Simulation summary

| Compound | System | Method | Remark | Result |
|---|---|---|---|---|
| the reaction Sc(CH3)Cp2* + H* → ScCp2* + CH4* on Al/Sc-terminated Al3Sc(111) | - | harmonic transition-state theory on r2SCAN+rVV10//rev-vdW-DF2 | the same calculation in rev-vdW-DF2 missed its lab check on barriers; the barrier may be far too high, as the path may not begin at the reactant's lowest pose | base-10 logarithm of the per-site forward rate constant in s⁻¹ at 200 °C and unit coverages -1.5; base-10 logarithm of the per-site forward rate constant in s⁻¹ at 300 °C and unit coverages 1.3; base-10 logarithm of the per-site forward rate constant in s⁻¹ at 400 °C and unit coverages 3.2; log10 of the reverse rate constant in s⁻¹ at 300 °C, per site at unit coverages -2.4 |
| reaction cyclo[CH2CH2CH2CH2CH2CH2]* → cyclo[CH2CH2CH2CH2CH2CH]* + H* on Si-terminated TiSi(210) (axes b < c < a) | - | harmonic transition-state theory on RPBE//rev-vdW-DF2 | the reactant is unbound in this method, so this means little | log10 of the forward rate constant in s⁻¹ at 200 °C -1.2; log10 of the forward rate constant in s⁻¹ at 300 °C 1.2; log10 of the forward rate constant in s⁻¹ at 400 °C 2.9 |
| CCCHCHCCC* → CCHCHCC* + C2* on Mo(110) | - | harmonic transition-state theory on rev-vdW-DF2 | this method missed its lab check on barriers; the saddle has no imaginary mode on a rigid slab | log10 of the forward rate constant in s⁻¹ at 200 °C 2.3; log10 of the forward rate constant in s⁻¹ at 300 °C 4.2; log10 of the forward rate constant in s⁻¹ at 400 °C 5.5; log10 of the reverse rate constant in s⁻¹ at 300 °C, per site at unit coverages -0.7 |
| the reaction CH3C(CH)OH* → CH2C(CH)OH* + H* on Rh(111) | - | harmonic transition-state theory on RPBE//rev-vdW-DF2 | - | log10 of the forward rate constant in s⁻¹ at 200 °C 7.7; log10 of the forward rate constant in s⁻¹ at 300 °C 8.6; log10 of the forward rate constant in s⁻¹ at 400 °C 9.2; log10 of the reverse rate constant in s⁻¹ at 300 °C, per site at unit coverages 6.7 |
| the reaction CO* → C* + O* on Si-terminated PtSi(011) (axes b < a < c) | - | harmonic transition-state theory on optB88-vdW//rev-vdW-DF2 | the same calculation in rev-vdW-DF2 missed its lab check on barriers; the surface itself rearranges; a much lower path may exist | log10 of the forward rate constant in s⁻¹ at 200 °C -11.1; log10 of the forward rate constant in s⁻¹ at 300 °C -7.1; log10 of the forward rate constant in s⁻¹ at 400 °C -4.3; log10 of the reverse rate constant in s⁻¹ at 300 °C, per site at unit coverages 1.3; log₁₀ of the surface reaction probability per collision from the gas phase at 300 °C -17.6 |
| the reaction CH2OH* → CHOH* + H* on Al-terminated RuAl(100) | - | harmonic transition-state theory on r2SCAN+rVV10//rev-vdW-DF2 | the same calculation in rev-vdW-DF2 missed its lab check on barriers | log10 of the forward rate constant in s⁻¹ at 200 °C -6.3; log10 of the forward rate constant in s⁻¹ at 300 °C -2.9; log10 of the forward rate constant in s⁻¹ at 400 °C -0.5; log10 of the reverse rate constant in s⁻¹ at 300 °C, per site at unit coverages 6.6 |
| dissociation step TiF(a) → Ti(a) + F(a) on the C49-TiSi2(021) slab terminated by Si (bulk cell a < c < b) | - | harmonic transition-state theory on optB88-vdW//rev-vdW-DF2 | the same calculation in rev-vdW-DF2 missed its lab check on barriers | log10 of the forward rate constant in s⁻¹ at 200 °C 1.1; log10 of the forward rate constant in s⁻¹ at 300 °C 3.1; log10 of the forward rate constant in s⁻¹ at 400 °C 4.4; log10 of the reverse rate constant in s⁻¹ at 300 °C, per site at unit coverages 11.6 |
| the reaction Al(CH3CH(CH2)CH3)2Cl* → Al(CH3CH(CH2)CH3)Cl* + CH3CH(CH2)CH3* on Al/Ir-terminated IrAl(110) | - | harmonic transition-state theory on rev-vdW-DF2 | this method missed its lab check on barriers; an adsorbate has partly split | log10 of the forward rate constant in s⁻¹ at 200 °C 6.3; log10 of the forward rate constant in s⁻¹ at 300 °C 7.5; log10 of the forward rate constant in s⁻¹ at 400 °C 8.3 |
| the reaction Si3H8* + Cl* → SiH3SiH2SiH2* + HCl* on Mo/Si-terminated tetragonal MoSi2(110) | - | harmonic transition-state theory on rev-vdW-DF2 | this method missed its lab check on barriers; an adsorbate has partly split | base-10 logarithm of the per-site forward rate constant in s⁻¹ at 200 °C and unit coverages 2.0; base-10 logarithm of the per-site forward rate constant in s⁻¹ at 300 °C and unit coverages 4.0; base-10 logarithm of the per-site forward rate constant in s⁻¹ at 400 °C and unit coverages 5.3 |
| decomposition of surface-bound CH2C to surface-bound CHC and hydrogen adatom on Ru(0001) | - | harmonic transition-state theory on r2SCAN+rVV10//rev-vdW-DF2 | the same calculation in rev-vdW-DF2 missed its lab check on barriers | log10 of the forward rate constant in s⁻¹ at 200 °C 6.7; log10 of the forward rate constant in s⁻¹ at 300 °C 7.8; log10 of the forward rate constant in s⁻¹ at 400 °C 8.7; log10 of the reverse rate constant in s⁻¹ at 300 °C, per site at unit coverages 5.1 |
| the reaction Ni(CH3CH(CH3)NC(CH3)NC(CH3)CH3)(iPr-amd)* → Ni(iPr-amd)* + CH3CH(CH3)NC(CH3)NC(CH3)CH3* on Al/Ni-terminated NiAl(110) | iPr-amd: N,N'-diisopropylacetamidinate | harmonic transition-state theory on RPBE//rev-vdW-DF2 | - | log10 of the forward rate constant in s⁻¹ at 200 °C 8.0; log10 of the forward rate constant in s⁻¹ at 300 °C 9.1; log10 of the forward rate constant in s⁻¹ at 400 °C 10.0; log10 of the reverse rate constant in s⁻¹ at 300 °C, per site at unit coverages -1.8 |
| SiI2OH(a) → SiIOH(a) + I(a) on the Si-terminated (112) face of the tetragonal polymorph of WSi2 | - | harmonic transition-state theory on rev-vdW-DF2 | this method missed its lab check on barriers; the saddle has no imaginary mode on a rigid slab | log10 of the forward rate constant in s⁻¹ at 200 °C 12.1; log10 of the forward rate constant in s⁻¹ at 300 °C 12.2; log10 of the forward rate constant in s⁻¹ at 400 °C 12.2; log10 of the reverse rate constant in s⁻¹ at 300 °C, per site at unit coverages 9.5 |
| reaction Cu(dmap)2* + H* → Cu(dmap)* + Hdmap* on Cu(111) | Hdmap: 1-dimethylamino-2-propanol, dmap: 1-dimethylamino-2-propoxide | harmonic transition-state theory on rev-vdW-DF2 | this method missed its lab check on barriers; the saddle is only one stage's, and another may be higher; DFT didn't follow the whole path | base-10 logarithm of the per-site forward rate constant in s⁻¹ at 200 °C and unit coverages 6.0; base-10 logarithm of the per-site forward rate constant in s⁻¹ at 300 °C and unit coverages 7.3; base-10 logarithm of the per-site forward rate constant in s⁻¹ at 400 °C and unit coverages 8.2; log10 of the reverse rate constant in s⁻¹ at 300 °C, per site at unit coverages 6.2 |
| reaction Ir(CH2CHCH2)2* + O* → Ir(CH2CHCH2)(CH2CHCH)* + OH* on the Ir(211) surface | - | harmonic transition-state theory on RPBE//rev-vdW-DF2 | - | base-10 logarithm of the per-site forward rate constant in s⁻¹ at 200 °C and unit coverages -3.5; base-10 logarithm of the per-site forward rate constant in s⁻¹ at 300 °C and unit coverages -0.7; base-10 logarithm of the per-site forward rate constant in s⁻¹ at 400 °C and unit coverages 1.3; log10 of the reverse rate constant in s⁻¹ at 300 °C, per site at unit coverages -0.8 |
| Si(CH3)2(CHCH2)* dissociation into Si(CH3)2* and CH2CH* on the Al-terminated θ-CuAl2(001) surface | - | harmonic transition-state theory on RPBE//rev-vdW-DF2 | - | log10 of the forward rate constant in s⁻¹ at 200 °C 4.7; log10 of the forward rate constant in s⁻¹ at 300 °C 6.2; log10 of the forward rate constant in s⁻¹ at 400 °C 7.3; log10 of the reverse rate constant in s⁻¹ at 300 °C, per site at unit coverages 2.4 |
| MoO(NH3)Cl* → MoO(HCl)(NH2)* on the Mo/N-terminated β-Mo2N(001) surface | - | harmonic transition-state theory on rev-vdW-DF2 | this method missed its lab check on barriers; only an estimate, as no saddle converged | log10 of the forward rate constant in s⁻¹ at 200 °C -12.3; log10 of the forward rate constant in s⁻¹ at 300 °C -7.6; log10 of the forward rate constant in s⁻¹ at 400 °C -4.3; log10 kb(300 °C) in s⁻¹, backward reaction 10.1 |